First-principles data

## Y5N4 (P-1, #2)
r²SCAN results
crystal density: 5.56 g/cm^3
formation energy ΔEcp relative to the most competing phases: 17 meV/atom
crystal binding energy relative to isolated atoms: 6.14 eV atom⁻¹
total density of states (TDOS) at EF: 0.24 per eV per atom

## Zn3O2Te (I4/mmm, #139)
r²SCAN+rVV10 results
crystal density: 6.86 g/cm^3
formation energy ΔEcp relative to the most competing phases: 272 meV/atom
crystal binding energy relative to isolated atoms: 3.22 eV atom⁻¹

## Mn2CoGe (Cm, #8)
r²SCAN results
crystal density: 7.63 g/cm^3
formation energy ΔEcp relative to the most competing phases: 153 meV/atom
crystal binding energy relative to isolated atoms: 3.84 eV atom⁻¹
total density of states (TDOS) at EF: 0.51 per eV per atom

## Fe3Ru3Ag (C2/m, #12)
r²SCAN results
crystal density: 10.16 g/cm^3
formation energy ΔEcp relative to the most competing phases: 94 meV/atom
crystal binding energy relative to isolated atoms: 5.01 eV atom⁻¹
total density of states (TDOS) at EF: 0.68 per eV per atom

## BaB2C4 (Ama2, #40)
r²SCAN results
crystal density: 3.69 g/cm^3
formation energy ΔEcp relative to the most competing phases: 1 meV/atom
crystal binding energy relative to isolated atoms: 6.71 eV atom⁻¹
total density of states (TDOS) at EF: 0.00 per eV per atom

## cubic double perovskite Sr2CrRuO6
r²SCAN results
crystal density: 6.01 g/cm^3
crystal binding energy relative to isolated atoms: 5.45 eV atom⁻¹

## SrScO2 (P4/mmm, #123)
r²SCAN results
crystal density: 4.00 g/cm^3
formation energy ΔEcp relative to the most competing phases: 143 meV/atom
crystal binding energy relative to isolated atoms: 5.92 eV atom⁻¹
total density of states (TDOS) at EF: 0.04 per eV per atom

## Sc2GeSe4 (Fd-3m, #227)
r²SCAN+rVV10 results
crystal density: 4.46 g/cm^3
formation energy ΔEcp relative to the most competing phases: 88 meV/atom
crystal binding energy relative to isolated atoms: 4.72 eV atom⁻¹